r2SCAN+rVV10 gives CdTe [P6422] a computed energy gap of 0.62 eV. Measurements on CdTe (sphalerite, F-43m) find a band gap of 1.5 eV (at Γ).
r2SCAN meta-GGA predicts that AlTeI [Pnma] has a computed energy gap of 2.60 eV.
HSEsol predicts that BeAl<sub>2</sub>C<sub>2</sub> [Ibca] has a computed energy gap of 1.21 eV.
r2SCAN+rVV10 predicts that Y2Se3 [C2/c] has a computed energy gap of 1.66 eV.